Computed values

crystal, symmetry, system, functional, remark, result
reaction Ru(C2H5)Cp(CO)2* → Ru(C2H5)(CO)2* + (Cp)* on Ru(0001) precovered with 5.0 C2H5 per nm², -, surface cell area 1.59 nm², harmonic transition-state theory on r2SCAN+rVV10//rev-vdW-DF2, "the same calculation in rev-vdW-DF2 missed its lab check on clean surfaces' barriers; the layer rearranges into a higher form than its reference, and a lower one may exist; the search may have missed a lower arrangement of the layer; only an estimate, as no saddle converged; may be too fast, as any rise to the separated fragments isn't counted", "base-10 logarithm of the forward reaction rate constant in s⁻¹ at 200 °C -5.5; base-10 logarithm of the forward reaction rate constant in s⁻¹ at 300 °C -1.7; base-10 logarithm of the forward reaction rate constant in s⁻¹ at 400 °C 1.0; log10 of the reactive sticking probability at 300 °C, assuming no blocking by the layer -9.0"
O dangling bond (backed by one Si) near the interface of amorphous SiO2 on monolayer MoS2, -, at a depth of 2.4 Å in amorphous SiO2 from interface 2, TASK, one site in one model; shallow levels aren't counted, charge state of lowest formation energy for E_F at the MoS2 monolayer VBM 0.00 e; stable charge state with the Fermi level at the conduction band minimum of monolayer MoS2 -1 e
surface-hydroxylated (0001) α-Al2O3 (areal density of bridging OH = 15.3 nm⁻²), -, "Hf atom (in a molecule with no bond to the surface; bonded to 4 N) of intact adsorbed Hf(NEtMe)4, θ = 0.73 nm⁻²", HSE06 ΔSCF on r2SCAN+rVV10 geometries, "its lab check passed, but had no case like this; its calibration, in a metal, may not carry over; less sure for a transition metal in a compound", BE(Hf 4f7/2) relative to E_vac of the surface prior to adsorption (single-line experimental calibration) 19.82 eV
aqueous-phase scission of the silicon–nitrogen bond in SiF3-NHCH3 (a molecular model for SiCN) by HF, -, "microsolvated by 3 extra waters, 1 mol/L etchant, associative route", r2SCAN-D4/SMD//B3LYP-D4, this method missed its lab check; the change with temperature is unreliable; ωB97M-V's Si-N barriers are far below those from measured etch rates, base-10 logarithm of the per-bond Eyring rate in s⁻¹ at 80 °C and an etchant concentration of 1 mol L⁻¹ 2.1
Co(acac)3 adsorbed on Co/Si-terminated CoSi(100) precovered with 10.2 H per nm², -, "1.56 nm² cell, acac: acetylacetonate", RPBE//rev-vdW-DF2, the same calculation in rev-vdW-DF2 missed its lab check on clean surfaces, ΔE_ads (negative for stable adsorption) 0.40 eV
regular silicon-oxygen bond near the interface of amorphous La2O3 on amorphous SiO2, -, "2.7 Å into the amorphous SiO2 from interface 1, total charge 0, reaction: Si-O + HCl → Si-Cl + H-O", HSE06, one path at one site in one model; may include a change elsewhere in the stack; not checked against measurements, energy of the initial state with respect to the neutral site plus free HCl -0.02 eV; E_TS relative to neutral site + HCl(g) 3.00 eV; relative energy of the final state (zero: separated neutral site and HCl gas molecule) -0.63 eV
"bare (010) surface of NiSi (space group Pnma, b < a and b < c)", -, "Ge atom (bonded to 4 Cl, and to Si of the surface) of intact adsorbed GeCl4, θ = 0.89 nm⁻²", r2SCAN+rVV10, "the thin slab distorts; the surface is metastable, as it has a lower form; partly dissociated, with a bond stretched by over 18%; at best metastable, as a reacted form is lower", minimum bond distance r_min(Ge–Cl) 2.15 Å; distance from Ge to its farthest bonded Cl neighbor 2.55 Å; Ge–Si(surf) bond length 2.51 Å; z coordinate relative to the highest non-hydrogen atom of the slab without adsorbate 2.2 Å
oxygen vacancy with 2 incorporated fluorine atoms near the interface of amorphous HfO2 on amorphous SiO2, -, at a depth of 0.8 Å in amorphous SiO2 from interface 1, HSE06, one site in one model; a nearby site is lower; a lower state of another sort isn't counted; not checked against measurements, "−ΔE for the capture of 2 free F atoms, E_F at the VBM of a-HfO2 4.90 eV"
RuSi, Pm-3m, "freestanding 1.09 nm (111) film, conduction along [10-1] at 300 K, 13 layers of atoms, each face ending in silicon", PBEsol + non-self-consistent spin-orbit coupling on rescaled r2SCAN geometries, not checked against measurements, fraction of bulk conductivity at the same constant scattering time 0.916
Si adatoms on the stepped Mo(321) surface, -, "Si areal density 1.8 nm⁻², minimum-energy site", rev-vdW-DF2, -, lowest of the three vibrational frequencies of Si (host atoms fixed) 154 cm^-1; middle of the three vibrational frequencies of Si (host atoms fixed) 246 cm^-1; wavenumber ν̃ of the highest of three localised silicon vibrations in a static lattice 288 cm^-1
amorphous InGaZnO4 (cooled at 3 K/ps), -, "O atom (bonded to 2 In and 2 Zn; 2.79 Å from the defect) at an O vacancy holding two H (charge 0; as two H on metals; the missing O was bonded to 2 In and 2 Zn; nearest metals In at 2.0 Å, Zn at 2.0 Å, Zn at 2.2 Å, In at 2.7 Å and Ga at 3.3 Å)", r²SCAN, not checked against measurements; a learned potential made the glass; with the core hole its sign may differ, "O 1s binding energy shift without final-state effects, relative to the O average in the defect-free film 0.21 eV; O 1s binding energy shift in the initial-state approximation, relative to the same atom without the defect 0.13 eV"
bare siloxane-reconstructed α-quartz SiO2(0001), -, "etch step (*O)3SiF + HF(g) + HF(g) → (*O)2SiF2 + *OH + HF(g) (HF breaking the Si-O back bond, with a second HF as the proton's relay; once the site has reacted with 1 HF), 1.44 nm² surface cell", r2SCAN+rVV10, -, Si–F distance of the newly created bond at the product geometry 1.57 Å; O–H distance of the newly created bond at the product geometry 0.96 Å